Simulation summary

We ran r2SCAN+rVV10 on a 4-layer stack of H-MoTe2 in AbA BcB AbA BcB stacking (stacking written from the bottom layer up, anion sites capitalized, field-effect doping with two symmetric gates, 300 K electronic temperature, no relaxation upon doping, top vacuum referenced to bottom vacuum, both extrapolated to the midpoint between the two surface atomic planes) (remark: this method missed its lab check) and found that its potential step at a hole density of 3×10¹³ cm⁻² is -12.2 mV, its potential step at a hole density of 1×10¹³ cm⁻² is -32.7 mV, its potential step at a hole density of 0.3×10¹³ cm⁻² is -48.2 mV, its potential jump at n = p = 0 is -51.6 mV, its potential step at an n-type carrier density of 0.3×10¹³ cm⁻² is -49.9 mV and its potential step at an n-type carrier density of 1×10¹³ cm⁻² is -39.8 mV. When a parallel bilayer of MoSe2 in AbA BcB stacking (sites lettered from the bottom, anions in capitals, doped by two symmetric gates, carriers at 300 K, atoms held fixed, steps are vacuum above minus below, each extrapolated to the plane midway between the outermost atoms) is calculated with r2SCAN+rVV10 (remark: this method missed its lab check), the potential step at a hole density of 3×10¹³ cm⁻² is -34.0 mV, the potential step at a hole density of 1×10¹³ cm⁻² is -43.0 mV, the potential step at a hole density of 0.3×10¹³ cm⁻² is -46.8 mV, the potential jump at n = p = 0 is -48.5 mV, the potential step at an n-type carrier density of 0.3×10¹³ cm⁻² is -40.0 mV and the potential step at an n-type carrier density of 1×10¹³ cm⁻² is -28.7 mV. When 3L-WS2 in the AbA-BcB-AbA configuration (stacking written from the bottom layer up, anion sites capitalized, field-effect doping with two symmetric gates, 300 K electronic temperature, no relaxation upon doping, top vacuum referenced to bottom vacuum, both extrapolated to the midpoint between the two surface atomic planes) is calculated with rev-vdW-DF2 with spin-orbit coupling (remark: the same calculation in r2SCAN+rVV10 missed its lab check), the potential step at a hole density of 3×10¹³ cm⁻² is 0.0 mV, the potential step at a hole density of 1×10¹³ cm⁻² is 0.0 mV, the potential step at a hole density of 0.3×10¹³ cm⁻² is 0.0 mV, the potential jump at n = p = 0 is 0.0 mV, the potential step at an n-type carrier density of 0.3×10¹³ cm⁻² is 0.0 mV and the potential step at an n-type carrier density of 1×10¹³ cm⁻² is 0.0 mV. When a 3-layer stack of InSe in AbbA BccB AbbA stacking (stacking written from the bottom layer up, anion sites capitalized, field-effect doping with two symmetric gates, 300 K electronic temperature, no relaxation upon doping, top vacuum referenced to bottom vacuum, both extrapolated to the midpoint between the two surface atomic planes) is calculated with rev-vdW-DF2 with spin-orbit coupling (remark: the same calculation in r2SCAN+rVV10 missed its lab check), the potential step at a hole density of 3×10¹³ cm⁻² is 0.0 mV, the potential step at a hole density of 1×10¹³ cm⁻² is 0.0 mV, the potential step at a hole density of 0.3×10¹³ cm⁻² is 0.0 mV, the potential jump at n = p = 0 is 0.0 mV, the potential step at an n-type carrier density of 0.3×10¹³ cm⁻² is 0.0 mV and the potential step at an n-type carrier density of 1×10¹³ cm⁻² is 0.0 mV. When a 4-monolayer MoS2 film in the AbA/BcB/CaC/AbA configuration (stacking written from the bottom layer up, anion sites capitalized, field-effect doping with two symmetric gates, 300 K electronic temperature, no relaxation upon doping, top vacuum referenced to bottom vacuum, both extrapolated to the midpoint between the two surface atomic planes) is calculated with LDA (remark: the same calculation in r2SCAN+rVV10 missed its lab check), the potential step at a hole density of 3×10¹³ cm⁻² is -118.1 mV, the potential step at a hole density of 1×10¹³ cm⁻² is -194.8 mV, the potential step at a hole density of 0.3×10¹³ cm⁻² is -232.8 mV, the potential jump at n = p = 0 is -250.9 mV, the potential step at an n-type carrier density of 0.3×10¹³ cm⁻² is -226.7 mV and the potential step at an n-type carrier density of 1×10¹³ cm⁻² is -177.0 mV.